K3MnO3 (potassium manganese oxide) (P21/c, monoclinic), element: Mn by PBEsol+U+V -> mean linear-response U 6.37 eV, linear-response inter-site V averaged over the ligands 1.27 eV, d-state share of the valence band edge calculated with PBEsol+U+V 17 %
Sr2MnHfO6 (strontium manganese hafnium oxide) (I4/m, tetragonal), element: Mn by PBEsol+U+V -> mean linear-response U 7.50 eV, linear-response inter-site V averaged over the ligands 1.46 eV, d-state share of the valence band edge calculated with PBEsol+U+V 0.00 %
MgNi4O8 (R-3m), element: Ni by PBEsol+U+V -> mean linear-response U 9.44 eV, linear-response inter-site V averaged over the ligands 1.19 eV, d-state share of the valence band edge calculated with PBEsol+U+V 17 %
hexagonal BaCoO3, element: Co by PBEsol+U+V -> mean linear-response U 8.51 eV, linear-response inter-site V averaged over the ligands 1.21 eV, d-state share of the valence band edge calculated with PBEsol+U+V 5 %